{"compound": "KNiP3O9", "space_group": "R3", "system": "-1.5% biaxial strain in the (11-20) plane", "method": "CHGNet 0.3.0 (machine-learned potential)", "energy relative to the unstrained cell [meV/atom]": 1.171, "mean in-plane stress, positive in tension [GPa]": -0.878}
{"compound": "Ba2AlTaO6", "space_group": "P4/mmm", "method": "r2SCAN meta-GGA", "calculated band gap [eV]": 1.3}
{"compound": "ScGaAl2O6", "space_group": "No. 146", "method": "GGA-PBEsol", "electron effective mass [m_e]": 0.45}
{"compound": "Zr2Ti2NbN5", "space_group": "Immm", "system": "-1.5% biaxial strain in the (100) plane", "method": "LAK", "density of states within about 0.2 eV of the Fermi level [states/eV per atom]": 0.404}